Calculated properties

| formula | space group | method | result |
|---|---|---|---|
| ScYGe2O7 | C2 | r²SCAN | electrons per atom (filled shells, Ge 4p) 1.0; band centre from the valence band top (filled shells, Ge 4p) -3.66 eV; electrons per atom (filled shells, O 2p) 5.0; band centre from the valence band top (filled shells, O 2p) -1.92 eV |
| Sn2UPbS6 | R3 | r2SCAN+rVV10 | electrons per atom (filled shells, Sn 5s) 1.8; band centre from the valence band top (filled shells, Sn 5s) -5.17 eV; electrons per atom (filled shells, Sn 5p) 1.6; electrons per atom (filled shells, S 3p) 4.5; band centre from the valence band top (filled shells, S 3p) -2.66 eV |
| Zn2Ag2La3Si4 | Immm | r²SCAN | electrons per atom (filled shells, Zn 3d) 9.9; band centre from the Fermi level (filled shells, Zn 3d) -7.91 eV; electrons per atom (filled shells, Si 3p) 3.3; band centre from the Fermi level (filled shells, Si 3p) -2.84 eV |
| Au2Y6Se | P2_1/c | r²SCAN | electrons per atom (filled shells, Y 4d) 2.0; band centre from the Fermi level (filled shells, Y 4d) -1.68 eV; electrons per atom (filled shells, Au 5d) 9.5; band centre from the Fermi level (filled shells, Au 5d) -5.11 eV; electrons per atom (filled shells, Se 4p) 4.6; band centre from the Fermi level (filled shells, Se 4p) -4.72 eV |